Calculated properties

1. orthorhombic HfZr₂Se₄ (#58): r2SCAN+rVV10 magnetic moment 0.00 μB per atom
2. orthorhombic MgScZrN₃ (#44): r2SCAN meta-GGA magnetic moment 0.00 μB per atom
3. FeWBr3Cl3 (Cc): r2SCAN+U+rVV10 magnetic moment 0.00 μB per atom
4. trigonal Cu₅AlO₃S (#164): r2SCAN+rVV10 magnetic moment 0.00 μB per atom
5. Sb2Si3S6 (P-1): r2SCAN meta-GGA magnetic moment 0.00 μB per atom
6. tetragonal Fe₆H (#129): r2SCAN meta-GGA magnetic moment 2.24 μB per atom
7. Ni4SnAs3 (Cmcm): r2SCAN meta-GGA magnetic moment 0.00 μB per atom
8. cubic ScAuGe (#216): SCAN magnetic moment 0.00 μB per atom
9. monoclinic Ag₂CoGe₂Te₅ (#4): r2SCAN+rVV10 magnetic moment 0.10 μB per atom
10. Nd2PdPb (Pmn21): r2SCAN meta-GGA (remark: 4f moments left out; the magnetic order is undecided) magnetic moment 0.10 μB per atom
11. SrMg2Ge (Cmcm): r2SCAN meta-GGA magnetic moment 0.00 μB per atom
12. SrTiO (P2/c): r2SCAN meta-GGA magnetic moment 0.00 μB per atom
13. hexagonal Sr₄SiSe₂ (#194): r2SCAN meta-GGA magnetic moment 0.00 μB per atom
14. orthorhombic Sr₃RhO₅ (#26): r2SCAN meta-GGA (remark: the magnetic order is undecided) magnetic moment 0.33 μB per atom
15. tetragonal Li₅BiO (#123): r2SCAN meta-GGA magnetic moment 0.00 μB per atom
16. tetragonal Nb₄V₃Mn₁₁ (#123): r2SCAN meta-GGA magnetic moment 0.09 μB per atom
17. Zn2SnSiN4 (P21): r2SCAN+rVV10 magnetic moment 0.00 μB per atom
18. Ti3Mn2H2 (I4/mmm): GGA-PBEsol (remark: the magnetic order is undecided) magnetic moment 0.09 μB per atom
19. monoclinic BaYGe₂ (#14): r2SCAN meta-GGA magnetic moment 0.00 μB per atom
20. Ni4BiAs3 (Cmcm): r2SCAN meta-GGA magnetic moment 0.00 μB per atom
21. orthorhombic Cu₂Ge₂O₅ (#62): r2SCAN meta-GGA magnetic moment 0.00 μB per atom
22. orthorhombic MgFe₃O₄ (#31): r2SCAN+U magnetic moment 0.00 μB per atom
23. tetragonal NiInO₃ (#127): r2SCAN+U magnetic moment 0.20 μB per atom
24. monoclinic ZrSn₂Se₆ (#12): r2SCAN+rVV10 magnetic moment 0.00 μB per atom
25. AlZr2Se6 (C2/m): r2SCAN+rVV10 magnetic moment 0.00 μB per atom
26. tetragonal Cr₆PdGa₄ (#123): GGA-PBEsol magnetic moment 0.02 μB per atom
27. monoclinic CuZr₂MoN₄ (#5): r2SCAN meta-GGA magnetic moment 0.00 μB per atom
28. orthorhombic Ta₂Mn₄Al₃C₃ (#63): r2SCAN meta-GGA magnetic moment 0.00 μB per atom
29. C38-type manganese aluminum germanide: GGA-PBEsol magnetic moment 0.58 μB per atom [experimental value: saturation moment per atom = 0.567 μB (Cu2Sb type)]
30. rhombohedral Fe₆Zn (#148): r2SCAN meta-GGA magnetic moment 2.20 μB per atom
31. triclinic Li₈Mn₃Ge₄O₁₅ (#1): r2SCAN+U magnetic moment 0.00 μB per atom
32. triclinic RuV₂O₆ (#2): r2SCAN+U magnetic moment 0.22 μB per atom